With r²SCAN+rVV10, we obtain for hexagonal Mo1 Se1 Te1 (P6̄m2, No. 187) (remark: without LO-TO splitting) a maximum zone-center phonon frequency (no LO-TO splitting) of 341 cm^-1. With PBE, we obtain for tetragonal ordered In₀.₅Ga₀.₅Te (I4/mcm, No. 140) (+1.2% biaxial strain in the (001) plane) (remark: without LO-TO splitting) a maximum zone-center phonon frequency (no LO-TO splitting) of 228 cm^-1.